{"formula": "1 µm layer of doped (1 × 10¹⁵/cm³) GaAs", "xc": "VASP (PBE)", "reverse breakdown voltage VBR [V]": 24.0, "log₁₀ J_tun at breakdown [A/cm²]": 2.75, "electron drift velocity vd at breakdown [10⁷ cm/s]": 0.551, "field at which the hole impact ionization coefficient reaches 10⁴ cm⁻¹ [MV/cm]": 0.215}
{"formula": "1.5 µm of GeSi, doped to 1e15 cm⁻³", "xc": "diode avalanche simulation with ionisation coefficients from HSE06-matched PBE bands and PBE phonons", "reverse breakdown voltage VBR [V]": 40.3}
{"formula": "0.6 µm layer of doped (1 × 10¹⁵/cm³) AlAs", "xc": "VASP (PBE)", "reverse breakdown voltage VBR [V]": 27.1, "impact ionisation threshold for electrons [eV]": 2.98}
{"formula": "1.05 µm of Al3InP4, doped to 1e15 cm⁻³", "xc": "VASP (mBJ)", "reverse breakdown voltage VBR [V]": 76.1, "impact ionisation threshold for electrons [eV]": 3.56, "electron drift velocity vd at breakdown [10⁷ cm/s]": 0.626}
{"formula": "10 µm of 2H-C, doped to 5e16 cm⁻³", "xc": "VASP (PBE)", "reverse breakdown voltage VBR [V]": 777, "field at which an electron creates 10⁴ electron–hole pairs per centimetre travelled [MV/cm]": 7.47, "ionization threshold energy of holes [eV]": 6.47}
{"formula": "1.6 µm layer of doped (1 × 10¹⁵/cm³) AlGaAsP", "xc": "VASP (PBE)", "reverse breakdown voltage VBR [V]": 65.9, "impact ionisation threshold for electrons [eV]": 2.73}
{"formula": "1.4 µm of Al4As3Sb, doped to 3e16 cm⁻³", "xc": "VASP (mBJ)", "reverse breakdown voltage VBR [V]": 46.0, "impact ionisation threshold for electrons [eV]": 3.15, "electron drift velocity vd at breakdown [10⁷ cm/s]": 0.595}
{"formula": "0.5 µm layer of doped (1 × 10¹⁵/cm³) AlGa2InAs4", "xc": "VASP (PBE)", "reverse breakdown voltage VBR [V]": 15.2, "log₁₀ J_tun at breakdown [A/cm²]": 3.67, "impact ionisation threshold for electrons [eV]": 2.43, "electron drift velocity vd at breakdown [10⁷ cm/s]": 0.505}
{"formula": "10 µm thick 4H-GaN layer with a doping concentration of 1 × 10¹⁶ cm⁻³", "xc": "VASP (PBE)", "reverse breakdown voltage VBR [V]": 1220, "log₁₀ J_tun at breakdown [A/cm²]": 0.169, "electron drift velocity vd at breakdown [10⁷ cm/s]": 0.958, "ionization threshold energy of holes [eV]": 2.98}
{"formula": "6 µm of 2H-SiC, doped to 1e16 cm⁻³", "xc": "Quantum ESPRESSO (PBE)", "reverse breakdown voltage VBR [V]": 679, "E_crit [MV/cm]": 1.66, "field at which an electron creates 10⁴ electron–hole pairs per centimetre travelled [MV/cm]": 1.75, "electron drift velocity vd at breakdown [10⁷ cm/s]": 1.17}
{"formula": "1 µm of Al3GaAs4, doped to 1e15 cm⁻³", "xc": "VASP (mBJ)", "reverse breakdown voltage VBR [V]": 46.2, "impact ionisation threshold for electrons [eV]": 3.36, "field at which the hole impact ionization coefficient reaches 10⁴ cm⁻¹ [MV/cm]": 0.517}
{"formula": "10 µm of 4H-GeSi3C4, doped to 1e16 cm⁻³", "xc": "Quantum ESPRESSO (PBE)", "reverse breakdown voltage VBR [V]": 1060, "ionization threshold energy of holes [eV]": 3.29}
{"formula": "20 µm, 2×10¹⁵ cm⁻³ doped 2H-BP drift layer", "xc": "VASP (PBE)", "reverse breakdown voltage VBR [V]": 843, "E_crit [MV/cm]": 0.822, "field at which an electron creates 10⁴ electron–hole pairs per centimetre travelled [MV/cm]": 1.13}
{"formula": "20 µm, 3.7×10¹⁵ cm⁻³ doped 2H-AlGa3N4 drift layer", "xc": "VASP (mBJ)", "reverse breakdown voltage VBR [V]": 5920, "E_crit [MV/cm]": 3.70, "log₁₀ J_tun at breakdown [A/cm²]": -10.9, "ionization threshold energy of holes [eV]": 5.23}
{"formula": "1 µm of AlGa3As4, doped to 1e15 cm⁻³", "xc": "VASP (mBJ)", "reverse breakdown voltage VBR [V]": 37.5, "impact ionisation threshold for electrons [eV]": 2.98, "electron drift velocity vd at breakdown [10⁷ cm/s]": 0.491, "field at which the hole impact ionization coefficient reaches 10⁴ cm⁻¹ [MV/cm]": 0.391}
{"formula": "0.7 µm layer of doped (1 × 10¹⁵/cm³) AlSb", "xc": "VASP (PBE)", "reverse breakdown voltage VBR [V]": 20.2, "electron drift velocity vd at breakdown [10⁷ cm/s]": 0.613, "field at which the hole impact ionization coefficient reaches 10⁴ cm⁻¹ [MV/cm]": 0.304}
{"formula": "1.1 µm layer of doped (1 × 10¹⁵/cm³) Ga2AsP", "xc": "diode avalanche simulation with ionisation coefficients from HSE06-matched PBE bands and PBE phonons", "reverse breakdown voltage VBR [V]": 47.3}
{"formula": "17 µm thick 3C-BN layer doped at 2 × 10¹⁵ cm⁻³", "xc": "Quantum ESPRESSO (PBE)", "reverse breakdown voltage VBR [V]": 5470, "field at which an electron creates 10⁴ electron–hole pairs per centimetre travelled [MV/cm]": 7.22, "ionization threshold energy of holes [eV]": 6.37}
{"formula": "20-µm-thick 3C-AlGaN2 drift layer with a doping concentration of 1.4 × 10¹⁶ cm⁻³", "xc": "PBE bands corrected to HSE06 with PBE electron-phonon scattering, in energy-diffusion and device equations", "reverse breakdown voltage VBR [V]": 1700, "E_crit [MV/cm]": 3.14}
{"formula": "0.5 µm layer of doped (1 × 10¹⁵/cm³) Al3InAs4", "xc": "VASP (PBE)", "reverse breakdown voltage VBR [V]": 23.0, "log₁₀ J_tun at breakdown [A/cm²]": -9.59, "impact ionisation threshold for electrons [eV]": 2.66, "electron drift velocity vd at breakdown [10⁷ cm/s]": 0.583}
{"formula": "0.5 µm layer of doped (1 × 10¹⁵/cm³) Ga4As3P", "xc": "VASP (mBJ)", "reverse breakdown voltage VBR [V]": 22.2, "impact ionisation threshold for electrons [eV]": 3.01, "electron drift velocity vd at breakdown [10⁷ cm/s]": 0.528}
{"formula": "20 µm, 3.7×10¹⁵ cm⁻³ doped 2H-BAs drift layer", "xc": "PBE bands corrected to HSE06 with PBE electron-phonon scattering, in energy-diffusion and device equations", "reverse breakdown voltage VBR [V]": 404, "E_crit [MV/cm]": 0.757}
{"formula": "0.7 µm layer of doped (1 × 10¹⁵/cm³) GaP", "xc": "VASP (PBE)", "reverse breakdown voltage VBR [V]": 30.4, "impact ionisation threshold for electrons [eV]": 2.74, "field at which the hole impact ionization coefficient reaches 10⁴ cm⁻¹ [MV/cm]": 0.376}
{"formula": "10-µm-thick 3C-Al3GaN4 drift layer with a doping concentration of 1 × 10¹⁶ cm⁻³", "xc": "Quantum ESPRESSO (PBE)", "reverse breakdown voltage VBR [V]": 1800, "log₁₀ J_tun at breakdown [A/cm²]": -8.98, "field at which an electron creates 10⁴ electron–hole pairs per centimetre travelled [MV/cm]": 3.49, "electron drift velocity vd at breakdown [10⁷ cm/s]": 1.01, "ionization threshold energy of holes [eV]": 3.97}